DFT results

Crystal; Symmetry; Case; Method; Remark; Result
V₄C₂AsSe; #187; -; DFT (r2SCAN); -; "resistivity from phonons at 300 K (in the basal plane) 49.25 μΩ cm; resistivity from phonons at 300 K (along c) 44.63 μΩ cm; electron-phonon coupling constant λ 0.602; electrons' mean free path at 300 K 2.876 nm"
Sr₂Sb₂O₂S₃; #12; -; PBEsol+D3; without LO-TO splitting; highest zone-center phonon frequency 612 cm⁻¹
VIr2Rh; P4/mmm; -1% biaxial strain in the (110) plane; optB88-vdW; -; theoretical band gap 0.00 eV
AlScPAs; #156; -; DFT (LDA); -; volume 23.6 Å³ per atom
Al₆AsP₃Sb₂; #1; -; hybrid DFT (HSE06); -; theoretical band gap 1.40 eV
MgLa2SnO6; R-3; +2.4% uniaxial strain along [0001], other dimensions held; optPBE-vdW; -; "energy relative to the unstrained cell 4.681 meV/atom; uniaxial stress, positive in tension 4.910 GPa"
Al₃RuNb₂; #166; -; LAK; -; density of states within about 0.2 eV of the Fermi level 0.754 states/eV per atom
Mg3Ge2CN6; C2/m; -; DFT (LDA); -; theoretical band gap 1.71 eV
PtRhFeV; #47; -; r2SCAN+rVV10; doubtful; net magnetic moment 0.42 μB per atom
AgCNS; #160; +1% uniaxial strain along [1-100]; DFT-PBEsol; -; "lowest optical phonon at the zone centre (negative if imaginary) 66.65 cm⁻¹; mean electronic relative permittivity 3.798; long-wavelength refractive index (mean over directions) 1.949"
Bi₂Ba₂O₂S₃; #12; -0.75% biaxial strain in the (100) plane; r2SCAN0; -; theoretical smallest direct gap 3.198 eV
CuPdRhZr; #47; -; hybrid DFT (HSE06); doubtful: it includes the strain energy of another functional's geometry; formation energy -0.78 eV per atom
InCu₂; #63; at 8 GPa; WC; -; volume 14.0 Å³ per atom
Sr₂SbBr; #141; -; DFT (LDA); -; formation energy -1.64 eV per atom
Ti₄Sc₃HfP₄; #107; -; MACE-MPA-0 (machine-learned potential); -; formation energy -1.15 eV per atom
InAgSTe; #24; -; hybrid DFT (HSE06); -; theoretical smallest direct gap 1.157 eV